Computed values

Compound	Symmetry	Case	Functional	Result
Ba2Zn2P2O	C2/m	-	DFT-HSE06	theoretical band gap E<sub>g</sub> 1.62 eV
C15 HoRh<sub>2</sub>	-	-	DFT-r2SCAN	shear modulus G 67.6 GPa; tensile modulus 179 GPa; Poisson coefficient 0.33; mass density 11.9 g/cm³; bulk modulus of elasticity 172 GPa; universal elastic anisotropy (A<sub>U</sub>) 0.38
Ag1 Cl6 Ir1 Mn1	No. 163	recoil-free γ-ray resonance absorption by iridium-193	DFT-r2SCAN	Ir IS vs. Ir metal -2.06 mm/s
S6 Sc1 Y3	No. 58	-	DFT-r2SCAN	occupation n_4d per Y atom 1.8; occupation n_3d per Sc atom 1.6; occupation n_3p per S atom 4.8; occupied S 3p band center relative to the valence band maximum -2.48 eV